{"compound": "Sn₄Ge₁₀SiC", "space_group": "P1", "method": "PBEsol", "E_mix (ref. Sn₂Ge₅Si and Sn₂Ge₅C, both Cm) [meV atom⁻¹]": 9.427}